## NbSSe in P3m1
GFN1-xTB (tight binding) results
DOS near EF (about ±0.4 eV): 1.043 states/eV per atom

## W3NbS7Se in Cm, uniaxial [100] strain of +2%
vdW-DF2 results
DOS near EF (about ±0.4 eV): 0.240 states/eV per atom

## Co9TiTa2 in P-3m1, uniaxial [0001] strain of +2.4%
GGA-PBE results
DOS near EF (about ±0.4 eV): 1.231 states/eV per atom
strain energy per atom: 8.227 meV per atom
applied uniaxial stress (σ > 0 for tension): 9.265 GPa

## Ge7C in P3m1
r²SCAN+rVV10 results
DOS near EF (about ±0.4 eV): 0.097 states/eV per atom

## Bi3Y5 in P63/mcm, constrained to the Y5Sb3 lattice
GGA-PBEsol results
DOS near EF (about ±0.4 eV): 0.726 states/eV per atom

## W3MoSi8 in Cmmm, -0.5% biaxial strain in the (100) plane
r²SCAN results
remark: doubtful: the average over energy may be far from the value at the Fermi level itself, and can even change the other way
DOS near EF (about ±0.4 eV): 0.089 states/eV per atom

## Pd9FeMn2 in P4/mmm
GGA-PBE results
remark: doubtful
DOS near EF (about ±0.4 eV): 0.810 states/eV per atom
degree of spin polarisation around EF: -14.22 %

## NiCo3Si8 in I4/mmm
GGA-PBE results
DOS near EF (about ±0.4 eV): 0.277 states/eV per atom

## Zn2Cd3Sn3O8 in P4mm
optB88-vdW results
DOS near EF (about ±0.4 eV): 0.196 states/eV per atom

## Zr2CN in Pnma
LDA results
DOS near EF (about ±0.4 eV): 0.344 states/eV per atom

## Co3Rh in P-6m2, pressure: 20 GPa
GGA-PBEsol results
DOS near EF (about ±0.4 eV): 1.113 states/eV per atom
maximum spin magnetic moment on a single atom: 1.540 μB

## TaGaCu4O8 in I-4m2
LDA results
remark: doubtful: the run may have ended in a false, metastable or unconverged electronic or spin state
DOS near EF (about ±0.4 eV): 0.601 states/eV per atom
maximum spin magnetic moment on a single atom: 0.000 μB

## PtTi6ZrSi8 in Pm, pressure: 5 GPa
GGA-PBEsol results
DOS near EF (about ±0.4 eV): 0.496 states/eV per atom

## δ-molybdenum mononitride in P63mc
rSCAN results
DOS near EF (about ±0.4 eV): 0.383 states/eV per atom

## La-123 (LaBCO)
r²SCAN results
DOS near EF (about ±0.4 eV): 0.340 states/eV per atom

## ordered Si1.5Ge0.5C in P3m1
GGA-PBEsol results
DOS near EF (about ±0.4 eV): 0.238 states/eV per atom

## NbCrS4 in Cmmm, (110)-layered antiferromagnetic order
GGA-PBEsol results
DOS near EF (about ±0.4 eV): 0.438 states/eV per atom
maximum spin magnetic moment on a single atom: 2.150 μB
total energy with respect to the ferromagnetically initialized calculation: -243.8 meV per Cr atom

## Hf2VN3 in P2/m, +1.2% biaxial strain in the (001) plane
GGA-PBEsol results
DOS near EF (about ±0.4 eV): 0.431 states/eV per atom
degree of spin polarisation around EF: 20.69 %
maximum spin magnetic moment on a single atom: 1.313 μB
strain energy per atom: 4.044 meV per atom
average of the two in-plane principal stresses (tension taken as positive): 5.407 GPa

## ordered VGe0.25Si1.75 in C2
revTPSS results
DOS near EF (about ±0.4 eV): 0.491 states/eV per atom

## VSc5N6 in P-3m1
LDA results
DOS near EF (about ±0.4 eV): 0.199 states/eV per atom

## ReWSe3Te in Imm2
GGA-PBE results
remark: doubtful
DOS near EF (about ±0.4 eV): 0.436 states/eV per atom
degree of spin polarisation around EF: 25.06 %

## VMo3Se8 in Pmm2, shear strain of +4.5% between the [001] and [010] directions
r²SCAN+D3(BJ) results
DOS near EF (about ±0.4 eV): 0.266 states/eV per atom
strain energy per atom: 1.793 meV per atom
σ_shear: 0.554 GPa

## CuRh2Se4 in Fd-3m, -1.6% biaxial strain in the (001) plane
GGA-PBEsol results
DOS near EF (about ±0.4 eV): 0.435 states/eV per atom
strain energy per atom: 4.276 meV per atom
average of the two in-plane principal stresses (tension taken as positive): -2.227 GPa

## W3NbO8 in Cmmm, +4.5% [001] uniaxial strain, lateral dimensions fixed
GGA-PBEsol results
remark: doubtful: the cells may differ in a second way, such as a distortion that only some of them made, so their differences needn't come from the stated change
DOS near EF (about ±0.4 eV): 0.413 states/eV per atom
strain energy per atom: 55.90 meV per atom
applied uniaxial stress (σ > 0 for tension): 18.26 GPa